Calculated properties

According to r²SCAN, Hf3 S4 (P63/mmc) (remark: the magnetic order is undecided) has a maximum on-site magnetic moment of 0.23 Bohr magnetons, a magnetization of 0.00 T, a magnitude of the spin polarisation P at the Fermi energy of 0.00 % and an energy of the lowest non-ferromagnetic order relative to the ferromagnetic state of -5 meV per magnetic atom. According to r²SCAN, Ir4 Pt4 Ta1 W3 (Amm2) has a mean atomic volume of 15 Å³/atom. According to r²SCAN, O2 Ti5 (C2/c) has a total magnetic moment per atom of 0.0 Bohr magnetons per atom. According to r2SCAN+rVV10, LaInTe2 (R-3m) has an E_f of -1.2 eV atom⁻¹. At the r²SCAN level, the (211) surface of Au2GaAl3 (Pn-3m) shows an E_vac − EF of 4.3 eV. At the r²SCAN level, Co2 Ge1 Mg2 Sn1 (P4/nmm) shows an elastic shear modulus of 39 GPa and a tensile modulus of 100 GPa. According to r²SCAN, a neutral O-site vacancy in Gd2 O7 Pd2 (Imma) (O-rich) has a defect formation energy of 2.0 eV. According to r²SCAN, Ni7 Si1 (001) (P4/mmm) has a surface energy of 2.5 J/m2. At the r²SCAN level, MoSn16Ge15Si31As (P1) shows a maximum on-site magnetic moment of 0.74 Bohr magnetons, a magnetization of 0.00 T and an energy of the lowest non-ferromagnetic order relative to the ferromagnetic state of -1 meV per magnetic atom. At the GGA-PBEsol level, Ag1 Cl1 Ir2 P2 (I4/mmm) shows a mean atomic volume of 19 Å³/atom. According to r2SCAN+rVV10, Ca1 Mg2 N2 (0001) (P-3m1) has an ionisation energy of 3.3 eV. According to r2SCAN+rVV10, Al1 Cd1 Li1 Te3 (C222) has an elastic shear modulus of 14 GPa and a tensile modulus of 38 GPa. At the r²SCAN level, Ca5LaCoGe5 (P21/m) shows a theoretical energy gap of 0.0 eV. At the r2SCAN+D4 level, Bi6 Te5 Y1 (P-3m1) shows a bulk elastic modulus of 33 GPa. At the r2SCAN+rVV10 level, arsenolite (As4O6) (Fd-3m) shows a total magnetic moment per atom of 0.0 Bohr magnetons per atom. At the the study of a defect (r2SCAN, against HSE06's band edges) level, a H interstitial defect in Be2 Cu1 Hg1 In1 Te5 (C2) shows a defect formation energy E_f (EF at midgap, most favorable chemical potentials) of 1.46 eV. According to r²SCAN, Al1 F5 K2 (P4/mmm) has a total magnetic moment per atom of 0.0 Bohr magnetons per atom. At the r²SCAN level, NaV6O15 (P-1) shows a calculated density of 3.60 g/cc, a formation energy ΔEcp relative to the most competing phases of 0 meV atom⁻¹, an atomisation energy per atom of 5.78 eV atom⁻¹ and a DOS at EF of 0.09 per eV per atom. According to r²SCAN, Ge1 Si3 Ti2 (Pmma) has a mean atomic volume of 15 Å³/atom. According to r2SCAN+U+rVV10, F6 Li1 V1 (R3) has a mean atomic volume of 12 Å³/atom. According to r²SCAN, Al1 F1 O3 Ti1 (P42/m) has a bulk elastic modulus of 198 GPa. According to r2SCAN+rVV10, Cs10Ag5MnTa4Te20 (Fddd) has a bulk elastic modulus of 16 GPa. According to r2SCAN+rVV10, H1 In1 O5 Se1 (100) (P21/c) (remark: about 0.9 eV more on a face of like energy) has an ionisation energy I at the semilocal level of 8.72 eV and a CBM depth below vacuum (semi-local functional) of 5.09 eV. According to HSEsol, Cd24 Ge1 Mg5 Se30 (C2) has a total magnetic moment per atom of 0.0 Bohr magnetons per atom.